optPBE-vdW predicts that hexagonal zirconium monoxide in P-62m, #189 has a calculated band gap of 0.00 eV.
DSH predicts that TiGeSi2O8 in Immm, #71 (under biaxial strain of -1.6% in the (001) plane) has a calculated band gap of 5.05 eV.
HSE06 hybrid DFT predicts that Ba2TlNbO6 in Fm-3m has a calculated band gap of 3.82 eV.
MS2 predicts that AgSb2 (silver antimonide) in P-3m1, #164 has a calculated band gap of 0.00 eV.
Experimentally, SnSe2 (P-3m1) has a band gap of 1.0 eV (n-type). HISS+SOC predicts that SnSe2 in R-3m has a calculated band gap of 1.14 eV.
HSE06 hybrid DFT gives Sc2GeSe4 in Fd-3m, #227 a calculated band gap of 1.32 eV.
r2SCAN meta-GGA gives Cs4TlBr5 (cesium thallium bromide) in I4, #79 (under biaxial strain of +1% in the (001) plane) a calculated band gap of 4.35 eV.
As measured, LiNbO3 (R3c) has a band gap of 4.0 eV (approximate). LC-ωPBE predicts that ferroelectric LiNbO3 in R3c has a calculated band gap of 10.50 eV.
HSE06 hybrid DFT predicts that intermetallic HfNbNi in Ima2, #46 (at the lattice parameters of TaNbNi) has a calculated band gap of 0.00 eV.
HSEsol gives Rb2NbSeCl5 in I4mm a calculated band gap of 2.51 eV.
HSE06 hybrid DFT predicts that Mg3Hg2ZnTe6 (magnesium mercury zinc telluride) in P3m1, #156 has a calculated band gap of 1.00 eV.
HSE06 hybrid DFT gives Al5AgS8 (aluminum silver sulfide) in F-43m, #216 a calculated band gap of 2.39 eV.
When WTe2 (1T', 6-layer polytype) is measured, the band gap is 0.06 eV (quantum spin Hall monolayer on bilayer graphene/6H-SiC, ARPES). DFT-LDA predicts that tungsten ditelluride in R3m, #160 has a calculated band gap of 0.93 eV.
rVV10 gives Zr3Te4Se2 in Cm a calculated band gap of 0.00 eV.
DFT-LDA gives InGa4PAs4 in R3m (remark: doubtful: the result may owe much to the strain of another method's geometry) a calculated band gap of 0.00 eV.
DFT (PBEsol) gives Cd2ZnSSe2 in P3m1, #156 a calculated band gap of 0.70 eV.
r2SCAN meta-GGA gives intermetallic SrNiAuCd in R3m, #160 (under biaxial strain of +4.5% in the (11-20) plane) a calculated band gap of 0.00 eV.
r2SCAN meta-GGA predicts that GaAl2PBi2 in Imm2, #44 (at the lattice parameters of GaAl2PSb2) has a calculated band gap of 0.17 eV.
HSEsol predicts that Fr2AsOCl4F in I4mm, #107 (uniaxial [001] strain of -2.4%, laterally clamped) has a calculated band gap of 3.40 eV.
HISS+SOC gives hexagonal Ge2Bi2Te5 in P-3m1, #164 a calculated band gap of 0.20 eV.
DD-r2SCANH predicts that Al3P2As in Imm2, #44 (under biaxial strain of +1.6% in the (001) plane) has a calculated band gap of 2.22 eV.
HSE06 hybrid DFT gives intermetallic VRu2Hg in Fm-3m, #225 (pressurized to 10 GPa) a calculated band gap of 0.00 eV.
r2SCAN meta-GGA predicts that Ba4SeTe3 in Pmmm (-1.6% biaxial strain in the (001) plane) has a calculated band gap of 1.93 eV.
B3LYP+SOC predicts that ZrMnCoGe (zirconium manganese cobalt germanide) in F-43m, #216 ((001) biaxial strain, ε∥ = +3%, ε⊥ = 0) has a calculated band gap of 1.24 eV.
HSE06 hybrid DFT predicts that BaSnZnSb2 (barium tin zinc antimonide) in Cmc2_1, #36 (pressurized to 2 GPa) has a calculated band gap of 0.00 eV.
DFT-LDA predicts that intermetallic LiTaOsSn in F-43m, #216 has a calculated band gap of 0.55 eV.
HSE06 hybrid DFT predicts that BeCdGeS3O in P1, #1 ((010) biaxial strain, ε∥ = +2%, ε⊥ = 0) has a calculated band gap of 2.81 eV.
HSE06 hybrid DFT predicts that HfNb2C2 (hafnium niobium carbide) in C2/m, #12 has a calculated band gap of 0.00 eV.
TASK predicts that AgBiSTe in R3m, #160 (at the lattice parameters of NaBiSTe) has a calculated band gap of 1.26 eV.
HSE06 hybrid DFT predicts that Cs2AgAs (cesium silver arsenide) in Cmcm, #63 has a calculated band gap of 1.66 eV.
DD-r2SCANH predicts that Rb2Li2SeTe in P4mm, #99 has a calculated band gap of 4.06 eV.
HSE06 hybrid DFT predicts that ScZnAlO4 (scandium zinc aluminum oxide) in Imma, #74 (at the lattice parameters of ScZnGaO4) has a calculated band gap of 4.99 eV.